WC gives the (110) surface of Si in Ia-3 (7.0 Å film, hydrogen-capped) (remark: doubtful: it includes the strain energy of another functional's geometry) a surface energy γ relative to the bulk crystal and gas-phase H2 of 0.159 J/m².